Computed values

WPtPd [Imm2, No. 44]
functional: DFT (PBEsol)
unit cell dimension a: 2.756 angstrom
lattice parameter b: 3.921 angstrom
lattice parameter c: 8.203 angstrom
mass per unit volume: 18.18 g/cm³
avg. NN distance rNN: 2.709 angstrom
min. W–1NN distance: 2.742 angstrom

AgCu5I6 [Pm, No. 6], +1.5% [010] uniaxial strain
functional: DFT (PBE)
unit cell dimension a: 7.509 angstrom
lattice parameter b: 4.408 angstrom
lattice parameter c: 10.68 angstrom
mass per unit volume: 5.574 g/cm³
avg. NN distance rNN: 2.653 angstrom
min. I–1NN distance: 2.626 angstrom

Ge2Au2Te5 [P-3m1, No. 164]
functional: DFT (PBEsol)
unit cell dimension a: 4.148 angstrom
lattice parameter c: 14.98 angstrom
mass per unit volume: 8.756 g/cm³
avg. NN distance rNN: 2.869 angstrom

MgZn2O3 [P-3m1], +1.5% biaxial strain in the (0001) plane
functional: DFT (PBEsol)
unit cell dimension a: 3.057 angstrom
lattice parameter c: 7.265 angstrom
mass per unit volume: 5.735 g/cm³
avg. NN distance rNN: 2.133 angstrom
min. Zn–1NN distance: 2.146 angstrom
longest center-to-vertex distance in the Zn coordination polyhedron: 2.155 angstrom

cadmium sulfide (CdS) [P6_3/mmc, No. 194], +2% [11-20] uniaxial strain
functional: DFT (PBEsol)
unit cell dimension a: 3.805 angstrom
lattice parameter c: 6.350 angstrom
mass per unit volume: 5.940 g/cm³
avg. NN distance rNN: 2.697 angstrom
min. S–1NN distance: 2.697 angstrom
longest center-to-vertex distance in the S coordination polyhedron: 2.737 angstrom
observed: unstrained CdS (wurtzite, zincblende): density = 4.82 g/cm³ (300 K)

Zr4Cr3N7 [C2/m], -2% uniaxial strain along [100]
functional: DFT (PBEsol)
unit cell dimension a: 9.487 angstrom
lattice parameter b: 4.456 angstrom
lattice parameter c: 7.010 angstrom
mass per unit volume: 7.003 g/cm³
avg. NN distance rNN: 2.099 angstrom
min. Zr–1NN distance: 2.164 angstrom

In3Ga4P2As5 [R3m, No. 160]
functional: DFT (r2SCAN)
unit cell dimension a: 4.097 angstrom
lattice parameter c: 70.57 angstrom
mass per unit volume: 5.146 g/cm³
avg. NN distance rNN: 2.464 angstrom

HfZrP2Cl2, nanosheet
functional: DFT (PBEsol)
unit cell dimension a: 3.639 angstrom
lattice parameter b: 6.302 angstrom
avg. NN distance rNN: 2.550 angstrom
thickness between the outermost atoms: 3.039 angstrom